When FeMo$_2$NaO$_8$ [C2/m, no. 12] is calculated with r2SCAN+U, the ρ$_{calc}$ is 3.80 g/cm3 and the energy above the lowest-energy combination of other phases is 3 meV per atom.
When AuLi$_2$Sn$_2$ [I4$_1$/amd, no. 141] is calculated with r2SCAN, the ρ$_{calc}$ is 7.18 g/cm3, the energy above the lowest-energy combination of other phases is -32 meV per atom, the cohesive energy is 3.09 eV per atom and the D(E$_F$) is 0.27 per eV per atom.
As measured, InO4V (phase not stated) has a density of 4.61 g/cm³ (crystalline phase). When InO$_4$V-V is calculated with r2SCAN, the ρ$_{calc}$ is 5.79 g/cm3, the energy above the lowest-energy combination of other phases is 57 meV per atom and the cohesive energy is 5.30 eV per atom.
In the lab, BiBr3 (P21/c) shows a density of 5720 kg/m³ (298 K). We ran r2SCAN+D4 on BiBr$_3$ [P6$_3$/mmc, no. 194] and found that its ρ$_{calc}$ is 4.70 g/cm3 and its energy above the lowest-energy combination of other phases is 96 meV per atom.
We ran r2SCAN+rVV10 on HgIBr [P213] and found that its ρ$_{calc}$ is 5.93 g/cm3, its energy above the lowest-energy combination of other phases is 55 meV per atom and its cohesive energy is 1.61 eV per atom.
In the lab, FeP2 (Pnnm) shows a density of 5.12 g/cm³ (X-ray). When marcasite-type FeP$_2$ is calculated with r2SCAN, the ρ$_{calc}$ is 5.18 g/cm3, the energy above the lowest-energy combination of other phases is -37 meV per atom and the cohesive energy is 4.25 eV per atom.
Measurements on BiNa3 (P63/mmc) find a density of 3.7 g/cm³ (hexagonal, calculated density). When hexagonal BiNa$_3$ [P6$_3$/mmc, no. 194] is calculated with r2SCAN+rVV10, the ρ$_{calc}$ is 3.81 g/cm3, the energy above the lowest-energy combination of other phases is -127 meV per atom and the cohesive energy is 1.98 eV per atom.
When Fe$_4$Se$_5$Te [P1, no. 1] is calculated with r2SCAN, the ρ$_{calc}$ is 4.91 g/cm3 and the cohesive energy is 3.61 eV per atom.
When KNaO$_2$Pd [Imm2, no. 44] is calculated with r2SCAN+rVV10, the ρ$_{calc}$ is 4.60 g/cm3, the energy above the lowest-energy combination of other phases is 55 meV per atom and the cohesive energy is 3.63 eV per atom.
When Cs$_2$MgO$_6$Te$_2$ [R$\bar{3}$m, no. 166] is calculated with r2SCAN+rVV10, the ρ$_{calc}$ is 5.20 g/cm3, the energy above the lowest-energy combination of other phases is 28 meV per atom and the cohesive energy is 4.09 eV per atom.
We ran r2SCAN on AuCd$_2$ [Fm$\bar{3}$m, no. 225] and found that its ρ$_{calc}$ is 10.18 g/cm3, its energy above the lowest-energy combination of other phases is 8 meV per atom, its cohesive energy is 2.04 eV per atom and its D(E$_F$) is 0.38 per eV per atom.
When CuLuO$_8$W$_2$ [P$\bar{1}$, no. 2] is calculated with r2SCAN, the ρ$_{calc}$ is 8.08 g/cm3, the energy above the lowest-energy combination of other phases is 11 meV per atom and the cohesive energy is 6.32 eV per atom.
When Mn$_2$Na$_3$O$_6$Os [C2/m, no. 12] is calculated with r2SCAN+U, the ρ$_{calc}$ is 5.67 g/cm3 and the energy above the lowest-energy combination of other phases is 47 meV per atom.
We ran r2SCAN+U on Ca$_2$MnO$_5$Tl [Ima2, no. 46] and found that its ρ$_{calc}$ is 6.10 g/cm3.
We ran r2SCAN on Bi$_4$Th$_3$ [I$\bar{4}$3d, no. 220] and found that its ρ$_{calc}$ is 11.28 g/cm3, its energy above the lowest-energy combination of other phases is -90 meV per atom and its cohesive energy is 4.65 eV per atom.
When FeO$_4$Ti [I4$_1$md, no. 109] is calculated with r2SCAN+U, the ρ$_{calc}$ is 4.51 g/cm3 and the energy above the lowest-energy combination of other phases is 101 meV per atom.
In the lab, Ba3NiNb2O9 (P-3m1) shows a density of 6.554 g/cm³ (1:2 ordered hexagonal perovskite, theoretical density from lattice parameters). When Ba3NiNb2O9 [P-3m1] is calculated with r2SCAN+U, the ρ$_{calc}$ is 6.51 g/cm3 and the energy above the lowest-energy combination of other phases is -48 meV per atom.
When ClGaO$_3$Sr$_2$ [P4/nmm, no. 129] (NM calculation) is calculated with r2SCAN+U, the ρ$_{calc}$ is 4.98 g/cm3.
We ran r2SCAN on Lu$_2$NiSi$_3$ [C222$_1$, no. 20] and found that its ρ$_{calc}$ is 7.87 g/cm3, its energy above the lowest-energy combination of other phases is 9 meV per atom, its cohesive energy is 5.37 eV per atom and its D(E$_F$) is 0.34 per eV per atom.
When Cs2SiP2 [Ibam] is calculated with r2SCAN+rVV10, the ρ$_{calc}$ is 3.65 g/cm3, the energy above the lowest-energy combination of other phases is -110 meV per atom and the cohesive energy is 3.34 eV per atom.
When CrMn$_4$S$_5$ [I$\bar{4}$, no. 82] is calculated with r2SCAN+rVV10, the ρ$_{calc}$ is 3.47 g/cm3, the energy above the lowest-energy combination of other phases is 76 meV per atom and the cohesive energy is 4.29 eV per atom.
We ran r2SCAN on Ag$_2$BaS$_4$Si [I$\bar{4}$2m, no. 121] and found that its ρ$_{calc}$ is 4.59 g/cm3, its energy above the lowest-energy combination of other phases is -29 meV per atom and its cohesive energy is 4.09 eV per atom.
When hexagonal FeGe [P6/mmm, no. 191] is calculated with PBE, the ρ$_{calc}$ is 7.42 g/cm3, the energy above the lowest-energy combination of other phases is -2 meV per atom, the cohesive energy is 4.45 eV per atom and the D(E$_F$) is 0.75 per eV per atom.
When K2HgCrF6 [Fm-3m] is calculated with r2SCAN+U, the ρ$_{calc}$ is 4.37 g/cm3 and the energy above the lowest-energy combination of other phases is 152 meV per atom.